[BEEF-vdW] Mn2 O7 Sr3 [I4/mmm, #139], neutral missing O atom (site 2 of 3), 48-atom host supercell (remark: not the ground state): net μ_spin per cell = 26 μ_B, largest on-site spin moment = 3.192 μ_B
[r2SCAN meta-GGA] beta-Nb₂C (10-10), 15.6 Å thin film: theoretical band gap Eg = 0.00 eV; vs measured: bulk NbC0.5 (alloy, orthorhombic): band gap = 0 eV (a metal, no gap)
[r2SCAN meta-GGA] As1 Bi2 S1 (11-20) [R-3m, #166], 6.0 Å thin film: work function φ = 4.51 eV
[DFT-LDA] ZrCuGa [P-6m2], (11-20) surface, 10.4 Å film: density of states within about 0.2 eV of the Fermi energy = 0.726 states/eV per atom
[DFT (PBEsol)] Au1 S4 Sc1 Sn1 [Imma, #74]: B0 = 82 GPa
[HSE06 hybrid DFT] Ga2S2Te [I41md], Se substituting for S, 1 in 12: theoretical widest gap in the density of states around EF = 3.010 eV, theoretical E_LUMO − E_HOMO = 3.010 eV
[MACE-MPA-0 (machine-learned potential)] Ag1 Ca2 Co1 Cu1 O2 S2 [I-4m2, #119] (remark: doubtful: it relaxed to a cell whose proportions differ from the given one's by over 8%): energy of mixing ΔE_mix (reference states: Ca₂Cu₂CoO₂S₂ and Ca₂Ag₂CoO₂S₂, both in space group I4/mmm) = 19.66 meV per atom
[r2SCAN meta-GGA] Hf2PSe2 [R-3m], sheet, 2 layers (remark: doubtful): work function φ = 5.20 eV
[CHGNet 0.3.0 (machine-learned potential)] Heusler NbCo₂Ga (110), 8.3 Å thin film: surface energy = 1.05 J m⁻²
[DFT (PBEsol)] ordered Mg₀.₄Cd₀.₆Se₀.₄Te₀.₆ [Cm, #8]: theoretical minimum direct band gap = 1.072 eV
[r2SCAN meta-GGA] B1 Ba2 Ge2 Ir2 (010) [C2/m, #12], 4.3 Å thin film: ⟨dNN⟩ = 2.366 Å, geometric slab thickness excluding atomic radii = 2.653 Å, minimum distance between any two atoms = 1.928 Å
[DFT (PBEsol)] Mo4 V3 [R-3, #148], neutral Mo-on-vanadium antisite, 28-atom host supercell: density of states within about 0.4 eV of the Fermi energy = 0.667 states/eV per atom
[r2SCAN meta-GGA] Au2 Ga2 Sc1 Y1, (11-20) slab, about 9 Å thick, with silver in place of the outermost gold: work function φ = 4.18 eV
[DFT (PBEsol)] ordered Zr₀.₅Ti₀.₅I₂, neutral missing I atom (site 2 of 4) in a sheet, 36-atom simulation cell, with respect to the elemental phases: energy of formation = 3.27 eV
[DD-r²SCANH] Pb3 S4 Sn1 [Pmn2₁, #31], neutral missing Pb atom (site 1 of 2), 32-atom host supercell: theoretical widest gap in the density of states around EF = 0.924 eV, theoretical E_LUMO − E_HOMO = 0.924 eV
[r2SCAN meta-GGA] In3AlAs4 [Cm], Fe substituting for Al (site 2 of 2), 1 in 6: net μ_spin per cell = 5 μ_B, largest on-site spin moment = 3.666 μ_B